First-principles data

1. Ba2SrIn2As3P (space group Cm): DFT-PBEsol mixing enthalpy with respect to C2/m Ba2SrIn2As4 and C2/m Ba2SrIn2P4 4.410 meV atom⁻¹